First-principles data

alpha-ThSi2-type LaSi2 [I41/amd], (100) surface, 6.4 Å film by PET-OMAD-S (machine-learned potential) -> surface energy σ 0.80 J/m²
Zr3Si3N8 [R3, no. 146], neutral vacancy on the N sublattice (V_{N}) (next to 1 Si), 28-site supercell by HSE06@PBE -> theoretical maximum gap around the Fermi energy 1.703 eV, theoretical E_LUMO − E_HOMO 1.075 eV, total spin magnetic moment of the cell 1 Bohr magnetons, largest atomic spin magnetic moment 0.202 Bohr magnetons
MgSiO3 [C2/m, no. 12], (001) facet, film thickness 11.1 Å by PBE+D3(BJ) -> ionization potential 6.19 eV
strontium aluminum silicide SrAlSi [P-6m2, no. 187], substitutional Ga on the Al site (Ga_{Al}), 1 of 8 replaced by LDA -> near-Fermi-level density of states (DOS, window half-width ≈ 0.4 eV) 0.400 states/eV per atom
GeSi2N4 [P21/m, no. 11], (010) facet, film thickness 4.4 Å by PBEsol -> theoretical Eg 0.71 eV
Zn2SnSiO6 [R3, no. 146] by PBEsol -> ΔEf -1.91 eV atom⁻¹
scandium indium gallium oxide ScInGa2O6 [R3, no. 146], neutral O interstitial (O_{i}), 40-site supercell by PBEsol -> maximum host-atom displacement 0.583 Å
BiInSb2Te6 [Cm, no. 8], ultrathin sheet, number of layers: 1 by PBE+D3(BJ) -> energy of cleavage 0.47 J/m²
cadmium lead oxide CdPbO2 [P4mm, no. 99], ultrathin sheet, number of layers: 1 by rev-vdW-DF2 -> ΔEf -0.94 eV atom⁻¹
indium gallium aluminum phosphide In2Ga2AlP5 [Imm2, no. 44], (010) facet, film thickness 4.0 Å by optB88-vdW (remark: doubtful: it includes the strain energy of another functional's geometry) -> surface energy σ 0.74 J/m²
intermetallic Ta2MoCo [Fm-3m, no. 225] by PBE -> lattice parameter a 6.313 Å, ρ 13.64 g/cm3, mean NN distance 2.734 Å, shortest interatomic distance d_min 2.734 Å
tungsten sulfide WS3 [P4/ncc, no. 130] by r2SCAN (remark: doubtful: it includes the strain energy of another functional's geometry) -> ΔEf -0.40 eV atom⁻¹
barium platinum gold arsenide Ba2PtAuAs2 [P-6m2, no. 187], neutral vacancy on the Au sublattice (V_{Au}), 24-site supercell by PBEsol (remark: doubtful) -> near-Fermi-level density of states (DOS, window half-width ≈ 0.4 eV) 0.428 states/eV per atom
zirconium molybdenum tungsten nitride ZrMoWN3 [Cmc21, no. 36] by BLYP (remark: doubtful: it includes the strain energy of another functional's geometry) -> E_mix (ref. ZrMo2N3 and ZrW2N3, both Cmc21) -0.768 meV per atom
sodium lithium niobium oxide NaLiNb2O6 [C2/c, no. 15] by r2SCAN -> electron effective mass m* 3.42 m₀
In2GaAl3P6 [Cm] by GFN1-xTB (tight binding) -> atomic volume 23.0 Å^3/atom
γ-Ge3N4 [Fd-3m], O substituting for N, 1 in 16 by PBEsol -> lattice parameter a 8.267 Å, mean dopant–neighbour distance over the 4 closest atoms 2.065 Å, lattice volume change on a per-atom basis 1.314 %
diaspore (HAlO2) [Pnma, no. 62], (010) facet, film thickness 7.1 Å by r2SCAN -> ionization potential 6.82 eV
ZrSnSe2S2 [P2/m], sheet, 2 layers by LDA -> work function Φ 6.09 eV
Li2GeSeS2 [Cc] by AM05 -> directionally averaged hole effective mass (harmonic mean) 1.383 m₀
HfZrO4 [I41/a], neutral Hf interstitial, 24-atom cell, from the pure elements by r2SCAN (remark: doubtful) -> defect formation enthalpy ΔHf 3.55 eV
orthorhombic OsB2, (100) facet, film thickness 4.3 Å by PBE -> work function Φ 5.04 eV
scandium titanium oxide Sc2Ti2O7 [C2/m, no. 12] by r²SCAN0 -> theoretical maximum gap around the Fermi energy 6.463 eV, theoretical E_LUMO − E_HOMO 6.463 eV
Zn3SSe2 [Cmc21, no. 36], (100) facet, film thickness 17.6 Å by PBEsol -> mean NN distance 2.351 Å, extent of the slab's atomic coordinates along the surface normal 15.96 Å, shortest interatomic distance d_min 2.294 Å